Task: estimate the rev-vdW-DF2 result for the elementary step Mo(CH<sub>3</sub>)F<sub>4</sub>* + H* → MoF<sub>4</sub>* + CH<sub>4</sub>* on Mo(110) (remark: this method puts whole depositions too far uphill).
Answer: reaction energy (each species adsorbed separately) -0.08 eV

Q: What does r2SCAN+rVV10 give for the reaction [C2H3O2]* + Mo(CO)6 → [C2H3O2]Mo(CO)5* + CO at a full inhibitor layer of acetic acid (bound by AcOH → C2H3O2* + ½ H2; 7.4 per nm²), less one molecule per cell, on clean W(110) surface (in-plane cell area 1.48 nm²) (remark: not checked against measurements)?
A: The reaction energy (from the separated reactants to the adsorbed products) is 0.76 eV and the reaction energy (from the separated reactants to the separated products) is 0.91 eV.

Q: What does optB88-vdW//rev-vdW-DF2 give for the surface reaction Ta(NH)Cl<sub>5</sub>(ads) → Ta(HCl)NCl<sub>4</sub>(ads) on N-terminated ε-TaN(10-11) (remark: this method puts whole depositions too far uphill)?
A: The reaction energy (each species adsorbed separately) is 1.13 eV.

Task: estimate the HSE06-D3(BJ)//r2SCAN+rVV10 with a CCSD(T) cluster correction result for the etch step (*O)3Si(CH3) + H2O(g) → (*O)3Si(OH) + CH4(g) (H2O replacing CH3) on amorphous SiO<sub>2</sub> with a surface Si-CH<sub>3</sub> density of 4.1 nm⁻² (reacting Si initially has nearest neighbors O at 1.62, 1.64 and 1.67 Å and C at 1.85 Å and loses its bond to the one at 1.85 Å, 1.45 nm² cell) (remark: not checked against measurements; may include the release of crowding strain; one patch of a glass that a learned potential made; one site of one small amorphous model).
Answer: reaction energy (from the separated reactants to the separated products) -1.21 eV, reaction energy (from the separated reactants to the adsorbed products, before desorption) -1.45 eV and desorption energy of the gaseous product 0.24 eV

Q: What does rev-vdW-DF2 give for the reaction CH2C(CH)C(CH2)CH2* → CH2C(C)C(CH2)CH2* + H* on Al-terminated RuAl(100) (remark: not checked against measurements)?
A: The reaction energy (each species adsorbed separately) is 0.66 eV.

Q: What does RPBE//rev-vdW-DF2 give for W(CO)<sub>6</sub>(a) → W(CO)<sub>5</sub>(a) + CO(a) at the Si-terminated WSi<sub>2</sub>(112) surface, tetragonal polymorph (remark: this method puts whole depositions too far uphill)?
A: The reaction energy (each species adsorbed separately) is -0.07 eV.

Q: What does optB88-vdW//rev-vdW-DF2 give for H transfer from adsorbed cyclo[CH<sub>2</sub>CH<sub>2</sub>CH<sub>2</sub>CHCHCH] to the Ru(10-11) surface to form adsorbed chd (chd: 1,3-cyclohexadiene) (remark: not checked against measurements)?
A: The reaction energy (each species adsorbed separately) is -0.44 eV.

Q: What does HSE06-D3(BJ)//r2SCAN+rVV10 give for the reaction Cl* + H* → HCl(g) (recombinative desorption) at the two atoms of one dimer (Si-Cl and Si-H) on otherwise clean Si(001)-2×1 with one Ge atom in the nearest like top site not bonded to the site (in-plane supercell area 2.36 nm²) (remark: not checked against measurements)?
A: The reaction energy (to the separated products) is 2.83 eV.

Q: What does HSE06-D3(BJ)//r2SCAN+rVV10 give for the reaction Hf-N-H* + SiH2Cl2 → Hf-N-SiH2Cl* + HCl (next cycle's ligand exchange; following N-H* + HfCl4 → N-HfCl3* + HCl and then N-HfCl3* + NH3 → N-HfCl2(NH2)* + HCl and then N-HfCl2(NH2)* + NH3 → N-HfCl(NH2)2* + HCl and then N-HfCl(NH2)2* + NH3 → N-Hf(NH2)3* + HCl; the grafted Hf is bonded to one N and two NH2 of the surface) on β-Si<sub>3</sub>N<sub>4</sub>(0001) with 6.0 surface NH<sub>2</sub> and 6.0 surface NH species per square nanometre (in-plane supercell area 1.50 nm²) (remark: not checked against measurements; other bonds change too)?
A: The reaction energy (from the separated reactants to the separated products) is -0.22 eV, the reaction energy (from the separated reactants to the adsorbed products, before desorption) is -1.30 eV and the desorption energy of the gaseous product is 1.08 eV.

Task: estimate the r2SCAN+rVV10 result for the reaction C5H7O2* + H2O → Hacac + OH* at a full inhibitor layer of acetylacetone (enol) (bound by Hacac + OH* → C5H7O2* + H2O; 3.3 per nm²) on amorphous HfO<sub>2</sub> film surface with an areal OH density of 6.7/nm² (in-plane cell area 1.19 nm²) (remark: this method missed its lab check on layers' densities and losses; one patch of a glass that a learned potential made).
Answer: reaction energy (from the separated reactants to the separated products) 0.80 eV

Q: What does rev-vdW-DF2//r2SCAN+rVV10 give for the reaction O-[C3H9Si]* + AlMe3 → O-AlMe2* + [C3H9Si]Me (AlMe3 = trimethylaluminium) at a full inhibitor layer of (dimethylamino)trimethylsilane (bound by SiMe3(NMe2) + H* → SiC3H9* + C2H7N; 2.7 per nm²), less one molecule per cell, on amorphous Al<sub>2</sub>O<sub>3</sub> film surface with an areal OH density of 7.2/nm² (in-plane cell area 1.11 nm²) (remark: not checked against measurements; one patch of a glass that a learned potential made; the slab has a lower form)?
A: The reaction energy (from the separated reactants to the adsorbed products) is -0.94 eV and the reaction energy (from the separated reactants to the separated products) is -0.35 eV.

Task: estimate the rev-vdW-DF2 result for H atom transfer from adsorbed CH<sub>3</sub>CH<sub>2</sub>CH<sub>3</sub> to the Si-terminated C54-TiSi<sub>2</sub>(111) surface, leaving CH<sub>3</sub>CH<sub>2</sub>CH<sub>2</sub>* (remark: not checked against measurements).
Answer: reaction energy (each species adsorbed separately) 0.12 eV

Task: estimate the optB88-vdW//rev-vdW-DF2 result for the reaction Rh(C2H5)F5* → RhF5* + C2H5* on Rh(111) (remark: this method puts whole depositions too far uphill).
Answer: reaction energy (each species adsorbed separately) -0.34 eV

Q: What does r2SCAN+rVV10 give for the reaction P-O + H2O → P-OH + H-O of one molecule with one P-O bond in BPSG (Si<sub>28</sub>B<sub>6</sub>P<sub>4</sub>O<sub>75</sub> model, Si:B:P = 14:3:2) (for one 1.58 Å P–O bond chosen for a low-energy transition state, attacked P bonded to 4 O, leaving O bonded to 1 P and 1 Si with a bond angle of 131°) (remark: this method missed its lab check on reaction energies; the glass is a bond-switching model)?
A: The reaction energy (from the free gas and the empty glass, negative if favourable) is -0.67 eV.

Task: estimate the rev-vdW-DF2//r2SCAN+rVV10 result for the reaction GeCl2(g) → GeCl2* (addition to dangling bonds; the Ge atom bridges the two sites) at neighbouring atoms of two dimers in one row (bare Si and bare Si) on clean silicon (001) surface with a 2×1 reconstruction (in-plane supercell area 2.36 nm²) (remark: not checked against measurements; a state with two lone dangling bonds may have a lower, spin-polarized form).
Answer: reaction energy (from the separated reactants to the product) -1.47 eV

Task: estimate the optB88-vdW//r2SCAN+rVV10 result for the reaction [C6H3N3]H* + RuO4 → [C6H3N3]ORuO2(OH)* at a full inhibitor layer of benzotriazole (bound by benzotriazole → C6H4N3* + ½ H2; 5.0 per nm²) on clean TiN(100) surface (in-plane cell area 1.78 nm²) (remark: not checked against measurements).
Answer: reaction energy (from the separated reactants to the adsorbed products) -1.45 eV

Task: estimate the optB88-vdW//rev-vdW-DF2 result for the surface reaction SiBr(ads) → Br(ads) + Si(ads) on Si-terminated t-MoSi<sub>2</sub>(112), t = tetragonal (remark: not checked against measurements; the surface itself rearranges).
Answer: reaction energy (each species adsorbed separately) -0.60 eV

Task: estimate the optB88-vdW//rev-vdW-DF2 result for the reaction SiCl2* → SiCl* + Cl* on Ni/Si-terminated NiSi(010) (axes b < a < c) (remark: not checked against measurements).
Answer: reaction energy (each species adsorbed separately) -0.30 eV

Q: What does r2SCAN+rVV10//rev-vdW-DF2 give for CH<sub>2</sub>CC* dissociation into CH<sub>2</sub>* and C2* on Cu(111) (remark: not checked against measurements)?
A: The reaction energy (each species adsorbed separately) is 1.23 eV.

Task: estimate the RPBE//rev-vdW-DF2 result for the elementary step AlH<sub>2</sub>* + * → AlH* + H* on Al<sub>3</sub>Ti(110) with Al termination (remark: this method puts whole depositions too far uphill).
Answer: reaction energy (each species adsorbed separately) 0.12 eV

Q: What does optB88-vdW//r2SCAN+rVV10 give for the reaction [C5H7O2]* + MoCl5 → Cl* + [C5H7O2]MoCl4* at a full inhibitor layer of acetylacetone (enol) (bound by Hacac → C5H7O2* + ½ H2; 2.7 per nm²) on bare Co(0001) (1.47 nm² cell) (remark: not checked against measurements)?
A: The reaction energy (from the separated reactants to the adsorbed products) is -1.49 eV.

Q: What does rev-vdW-DF2 give for the reaction AlCl3F* → AlCl3* + F* on Al/Rh-terminated RhAl(110) (remark: this method puts whole depositions too far uphill)?
A: The reaction energy (each species adsorbed separately) is 0.49 eV.

Task: estimate the rev-vdW-DF2 result for the elementary step CH<sub>3</sub>O* → HCHO* + H* at the Co/Si-terminated (110) surface of CoSi<sub>2</sub> (remark: not checked against measurements).
Answer: reaction energy (each species adsorbed separately) 0.30 eV